Calculated properties

## YBaNO (No. 29)
mBEEF results
remark: doubtful
orientationally averaged effective hole mass (harmonic average): 1.599 mₑ

## Al$_{4}$P$_{2}$BiAs (No. 82)
r2SCAN meta-GGA results
orientationally averaged effective hole mass (harmonic average): 0.275 mₑ
isotropic shear modulus μ (Hill approximation): 42.78 GPa
Young's modulus (Voigt–Reuss–Hill average): 107.4 GPa
ΔE$_{mix}$ vs. I$\bar{4}$2d Al$_{2}$PBi and I$\bar{4}$2d Al$_{2}$PAs: 24.86 meV/atom
polycrystalline Poisson's ratio ν (Hill average): 0.256
polycrystalline P-wave velocity: 5.700 km s⁻¹